TiP (R3m, #160) | r2SCAN meta-GGA | density: 4.220 g/cm3 | average nearest-neighbor distance ⟨d$_{NN}$⟩: 2.463 Å | a-axis length: 3.477 Å | c: 17.78 Å | Ti-site bond length averaged over the 6 nearest neighbours: 2.496 Å [measured: TiP (phase not stated): density 4.08 g/cm³ (hexagonal)]
Sc$_{6}$Si$_{2}$GeSe$_{3}$ (C2/m, #12) | r2SCAN meta-GGA | density: 4.243 g/cm3 | average nearest-neighbor distance ⟨d$_{NN}$⟩: 2.719 Å | a-axis length: 6.680 Å | b: 11.56 Å | c: 6.813 Å | conventional unit-cell parameter β: 109.1 °